Hf2 Ir1 Mn1 (Fm-3m) by r2SCAN => a-axis length 6.412 Å
Au3 Mn1 (Fmmm) by PBEsol => DOS near EF (about ±0.4 eV) 0.409 states/eV per atom, maximum site-projected spin moment 4.166 Bohr magnetons